compound & space group & case & method & average nearest-neighbor distance ⟨dNN⟩ [Å] & shortest F–X distance (X in the first shell) [Å] & maximum distance from F to its first-shell neighbors [Å] \\
\hline
ordered GaMo0.5W0.5O4F & P-4m2 & uniaxial ε_[100] = +1.6%, ε⊥ = 0 & DFT-HSE06 & 1.809 & 1.935 & 2.104 \\